Simulation summary

| formula | symmetry | case | theory | remark | result | experimental value |
|---|---|---|---|---|---|---|
| LaFeO3 | R-3c | - | r²SCAN+rVV10 | - | magnetic moment per atom 0.81 Bohr magnetons per atom | LaFeO3 (orthorhombic perovskite, Pnma): saturation moment per atom 0.0088 μB (single crystal, in a saturating field, weak ferromagnetic moment of canted antiferromagnet, bulk) |
| ordered Ge0.75Si0.25 | P3m1 | - | DFT-PBE | - | atomic volume 22.8 Å^3/atom | - |
| Ti3Co3GeSi2 | P-62m | -1% [1-100] uniaxial strain | DFT-PBE | - | density of electronic states g(E) within roughly 0.2 eV on either side of the Fermi level 0.755 states/eV per atom; largest local spin magnetic moment μ_spin 0.000 μB; total energy per atom referenced to zero strain 0.929 meV per atom; σ (uniaxial, tension positive) -2.202 GPa | - |
| RbLiTa2O6 | P4/mmm | - | DFT (LDA) | - | theoretical smallest direct gap 2.099 eV | - |
| ordered Cd0.5Zn0.5Te | P3m1 | - | GW (G0W0@LDA) | - | theoretical band gap 1.43 eV | - |
| Cd4SnSe4Te | R3m | - | DFT-PBE | - | atomic volume 25.3 Å^3/atom | - |
| 4H-Ag | P63/mmc | - | MACE-MPA-0 (machine-learned potential) | without LO-TO splitting | ω_max(Γ) 146 cm⁻¹ | - |
| SnCuPF | P4/mmm | +3% shear deformation between [001] and [100] | LAK | - | density of electronic states g(E) within roughly 0.2 eV on either side of the Fermi level 0.130 states/eV per atom | - |
| ordered Hf0.75Zr0.25O2 | P-42m | -2% [001] uniaxial strain | PET-MAD-S 1.6 (machine-learned potential) | - | atomic volume 11.0 Å^3/atom | - |
| Sr2HfRuO6 | C2/m | +1% biaxial strain in the (100) plane, other dimensions held | DFT-PBEsol | - | avg. NN distance rNN 2.110 Å; smallest first-neighbour distance of oxygen 1.973 Å; distance from oxygen to the furthest atom in its first coordination sphere 2.063 Å | - |
| ScAl2N3 | P3m1 | +1% biaxial strain in the (0001) plane | PET-OMat-S (machine-learned potential) | - | atomic volume 12.1 Å^3/atom | - |
| TiMnCo | Imma | - | SevenNet-0 (machine-learned potential) | - | modulus of rigidity (Hill average) 46.36 GPa; Young's modulus (Voigt–Reuss–Hill average) 126.5 GPa | - |
| ZrMoMn2Ru4 | R-3m | +1.5% biaxial strain in the (0001) plane, other dimensions held | DFT-PBEsol | - | avg. NN distance rNN 2.602 Å; smallest first-neighbour distance of manganese 2.588 Å; distance from manganese to the furthest atom in its first coordination sphere 3.099 Å | - |
| Ni3Cu | I4/mmm | - | revPBE | - | density of electronic states g(E) within roughly 0.2 eV on either side of the Fermi level 1.180 states/eV per atom; average Fermi velocity 2.209 10⁵ m/s; spin polarization near the Fermi level -68.59 %; largest local spin magnetic moment μ_spin 0.552 μB | - |
| CsCu2Br3 | Cmcm | (001) plane strained biaxially by -3.6% | PBE+D3 | doubtful: it relaxed to a cell whose proportions differ from the given one's by over 8% | total energy per atom referenced to zero strain -1.942 meV per atom; average of the two in-plane principal stresses (tension taken as positive) 0.120 GPa | - |
| SnSi4Ge11 | Pm | - | DFT-r2SCAN | - | cell length a 6.918 Å; unit-cell parameter b 4.002 Å; unit-cell parameter c 13.14 Å; mass density 4.702 g/cc; avg. NN distance rNN 2.418 Å; ∠(a, c) of the conventional cell 90.08 ° | - |